According to r2SCAN, C4 Na2 O8 Sn1 (space group C2/c) has a formation energy of -1.46 eV/atom.
According to r2SCAN, B1 Fe2 Ni1 (space group Pnma) has a bulk modulus of 204 GPa.
At the r²SCAN+U level, Ca1 O10 P2 V2 (space group Fdd2) shows a bulk modulus of 124 GPa.
At the r²SCAN+rVV10 level, Hg1 Mg2 Te3 (space group Cc) shows a density of 5.17 g/cm³, an energy above competing phases of 12 meV/atom and a cohesive energy of 2.71 eV/atom.